Computed values

compound; symmetry; case; method; remark; eQV_zz/h for ⁹⁵Mo [MHz]
bixbyite indium sesquioxide; Ia-3; nitrogen–molybdenum complex (N_O–Mo_In), charge +1, spin 1/2, on the In site with 6 O at a mean 2.19 Å, about C1 symmetry, nucleus: Mo with 1 N at 1.76 Å and 5 O at 1.99 to 2.21 Å, part of the defect and with the most spin; r2SCAN on HSE06 geometries; not checked against measurements; -2.38